First-principles data

With DFT-r2SCAN, we obtain for La2Cu3AuGe4 [P-4m2] a mean Bader basin volume (La) of 21.6 Å³, a mean Bader basin volume (Cu) of 14.9 Å³, a mean Bader basin volume (Au) of 22.6 Å³ and a mean Bader basin volume (Ge) of 19.4 Å³.
With r2SCAN+U, we obtain for MnFeF5 [C2/c] a mean electron effective mass of 16.00 m_e.